| Compound | Case | Method | Remark | ⁷¹Ga NMR quadrupolar coupling parameter C_Q [MHz] |
|---|---|---|---|---|
| amorphous InGaZnO4 of low density (5.24 g/cm³) | Ga atom (bonded to 4 O; 3.73 Å from the defect) at an O vacancy (charge 0; the missing O was bonded to 2 In and 2 Zn; nearest metals In at 2.1 Å, In at 2.1 Å, Zn at 2.5 Å, Zn at 2.6 Å and Ga at 3.7 Å) | HSE06 on r2SCAN geometries | such values missed their lab check; a learned potential made the glass; includes a lasting rearrangement of the glass | 6.7 |